Computed values

Crystal; Space group; System; Functional; Calculated E_g [eV]
yttrium scandium indium nitride Y6ScInN8; C2/m; +4.5% uniaxial strain along [100]; PBEsol; 0.40
Cr2SbCl; R-3m; -; PBEsol; 0.00